First-principles data

- CsAuF6 in R-3, #148, biaxially strained by -3% in the (10-10) plane: vdW-DF-C09 energy difference ΔE with respect to the unstrained lattice 6.340 meV/atom, ⟨σ∥⟩ (tension positive) -2.230 GPa
- Co4Si in I4/m, -0.5% uniaxial strain along [001]: HSE06 hybrid DFT D(E) averaged from about 0.2 eV below to about 0.2 eV above EF 0.230 states/eV per atom, spin polarization near EF 15.97 %, largest atomic spin magnetic moment 1.826 μB, energy difference ΔE with respect to the unstrained lattice 0.164 meV/atom, applied uniaxial stress (σ > 0 for tension) -0.520 GPa